formula & system & theory & result \\
\hline
clean InN(0001)-(2×2) surface with In adatoms & reaction N2H4(g) → NH2* + NH2* (dissociative adsorption; NH2 goes to the In rest atom and NH2 to the In adatom) at an adatom and the nearest rest atom (bare In and bare In), cell cross-section 1.30 nm² parallel to the surface & r2SCAN+rVV10 & ZPE correction to the adsorption energy of the unreacted adsorbed state 0.08 eV; difference in zero-point energy between the product and the separated reactants (product minus reactants) -0.03 eV \\
Si(100)-(2×1), with one NH2 and one H on each dimer, and every NH2 on the same side of the row & etch step (*Si)2(*SiH)Si(NH2) + H2O(g) → (*Si)2Si(NH2)(OH) + *SiH2 (H2O breaking the Si-Si dimer bond), 1.18 nm² cell & r2SCAN+rVV10 & zero-point energy correction to the adsorption energy prior to reaction 0.09 eV; ΔE$_{ZPE}$ for forming the product from the separated reactants 0.03 eV \\